| crystal | system | method | d(Fe–NH3) [Å] | shortest iron–water bond length [Å] | longest Fe–OH2 bond length [Å] |
|---|---|---|---|---|---|
| [Fe(NH<sub>3</sub>)(H<sub>2</sub>O)<sub>5</sub>]³⁺ in aqueous solution | spin-5/2 octahedral complex | B3LYP-D4/C-PCM with no outer waters | 2.094 | 2.043 | 2.063 |